formula	functional	remark	static dielectric constant
a-ITO (Sn:In = 73:27)	DFT (r2SCAN)	a learned potential made the glass	16.273